orthorhombic ZnGeN2, germanium-site vacancy, in equilibrium with the phases into which the crystal would decompose by r2SCAN with HSE06 band edges (remark: further charges may be stable) => defect formation energy with EF halfway between the VBM and CBM 6.94 eV
InAsS3 in Cmc21, Sn on In's site by HSE06 => trap level Et − Ev (+1/−1) 0.96 eV, trap depth Ec − Et (+1/−1) 0.53 eV
SnSe2 (tin selenide) in No. 166, pair of Se_Sn and Sn_Se antisite defects, charge: 0 by r2SCAN+rVV10 => close anti-site pair energy 2.29 eV
Ni1.5Zn0.5P2O7 in C2/m, random alloy by r2SCAN+U => cell volume per atom 10.8 Å³/atom